* K2NiF4-type Ba₂RuO₄ in I4/mmm, #139, (001) facet, 20.0 Å thick film: DFT-PBEsol surface energy 0.4 J/m2
* ordered Sb₂Se₁.₅Te₁.₅ in P1̄, #2, (110) facet, 14.0 Å thick film: PET-OMAD-S (machine-learned potential) surface energy 0.3 J/m2
* VTaC₂ in P4/mmm, #123, (110) facet, 6.5 Å thick film: DFT-PBE surface energy 1.4 J/m2
* HfSi2C3 in Cmc21, (110) surface, 5.0 Å film: DFT (r2SCAN) surface energy 2.3 J/m2
* TiNbRu₂ in Fm3̄m, #225, (110) facet, 4.4 Å thick film: DFT-PBE surface energy 2.1 J/m2
* rock-salt CsCl in Fm3̄m, #225, (001) facet, 3.5 Å thick film: CHGNet 0.3.0 (machine-learned potential) surface energy 0.1 J/m2
* CaLaAlO₄ in I4mm, #107, (100) facet, 7.4 Å thick film: DFT (r2SCAN) surface energy 1.4 J/m2
* alpha-Ga, (010) facet, 7.6 Å thick film: PET-MAD-S 1.6 (machine-learned potential) surface energy 1.0 J/m2; vs experiment: Ga (Cmce): mean surface energy 0.77 J/m² (293 K)
* Y2AlSnSi2 in C2/m, (010) surface, 8.3 Å film: DFT-PBE (remark: doubtful: it includes the strain energy of another functional's geometry) surface energy 0.9 J/m2
* CsCl-type CoFe, (110) facet, 9.9 Å thick film: DFT-PBE (remark: doubtful: it includes the strain energy of another functional's geometry) surface energy 2.3 J/m2
* AuAg₃ in P6₃/mmc, #194, (0001) facet, 7.1 Å thick film: revPBE (remark: doubtful: it includes the strain energy of another functional's geometry) surface energy 0.5 J/m2
* PdTeSe in P3m1, #156, (112̄0) facet, 7.8 Å thick film: PET-OMAD-S (machine-learned potential) surface energy 0.8 J/m2
* SnSi₂CGe₂ in Imm2, #44, (100) facet, 3.6 Å thick film: DFT-PBE (remark: doubtful: it includes the strain energy of another functional's geometry) surface energy 0.6 J/m2
* NbWMo in Fmm2, #42, (010) facet, 11.3 Å thick film: DFT-PBEsol surface energy 3.1 J/m2
* NaC in I4₁/acd, #142, (110) facet, 9.5 Å thick film: DFT-PBEsol surface energy 0.5 J/m2
* InGaZnO₄ in R3m, #160, (112̄0) facet, 8.4 Å thick film: DFT-PBE surface energy 1.0 J/m2
* β-Cu₂HgI₄ in I4̄2m, #121, (101) facet, 5.4 Å thick film: DFT (r2SCAN) surface energy 0.1 J/m2
* hexagonal close-packed Zn, (101̄0) facet, 9.0 Å thick film: MACE-MPA-0 (machine-learned potential) surface energy 0.6 J/m2; vs experiment: Zn (P63/mmc): mean surface energy 0.83 J/m² (solid at melting point)
* BaSr4 in R-3m, (0001) surface, 17.2 Å film: PET-MAD-S 1.6 (machine-learned potential) surface energy 0.4 J/m2
* AgCuAl in Imm2, #44, (100) facet, 9.1 Å thick film: r2SCAN+rVV10 (remark: doubtful: it includes the strain energy of another functional's geometry) surface energy 1.7 J/m2
* ZnSO₄ in I4̄, #82, (100) facet, 10.0 Å thick film: DFT-PBEsol (remark: doubtful: it includes the strain energy of another functional's geometry) surface energy 0.4 J/m2
* Al₂O₃ in R3m, #160, (112̄0) facet, 7.5 Å thick film: AM05 (remark: doubtful: it includes the strain energy of another functional's geometry) surface energy 1.8 J/m2; vs experiment: Al2O3 (phase not stated): mean surface energy 0.905 J/m² (face)
* Hf₄ZnSi in I422, #97, (100) facet, 6.6 Å thick film: DFT-PBE surface energy 2.2 J/m2
* CoNi₃Si₂ in P2₁/m, #11, (010) facet, 3.7 Å thick film: MACE-MPA-0 (machine-learned potential) surface energy 2.0 J/m2
* CoMn in R3̄m, #166, (101̄0) facet, 4.2 Å thick film: DFT-PBE (remark: doubtful: it includes the strain energy of another functional's geometry) surface energy 3.1 J/m2
* GaAlPSb in P3m1, (11-20) surface, 6.2 Å film: DFT-PBE surface energy 0.5 J/m2
* NbP in I4₁md, #109, (110) facet, 3.5 Å thick film: LAK (remark: doubtful: it includes the strain energy of another functional's geometry) surface energy 1.9 J/m2
* Pd in Fm-3m, (111) surface, 11.4 Å film: DFT-PBE surface energy 1.3 J/m2; vs experiment: Pd (fcc, Fm-3m): mean surface energy 2.1 J/m²
* AlTaCSi in R3m, #160, (112̄0) facet, 9.1 Å thick film: SevenNet-0 (machine-learned potential) surface energy 1.8 J/m2
* InN, (112̄0) facet, 5.3 Å thick film: rSCAN (remark: doubtful: it includes the strain energy of another functional's geometry) surface energy 1.6 J/m2
* Mn₄Cu in R3̄m, #166, (101̄1) facet, 4.2 Å thick film: DFT (r2SCAN) (remark: doubtful: it includes the strain energy of another functional's geometry) surface energy 3.0 J/m2
* GaP, (110) facet, 7.8 Å thick film: DFT-PBEsol surface energy 0.9 J/m2; vs experiment: surface energy 1.9 J/m² (zinc-blende, (110) face)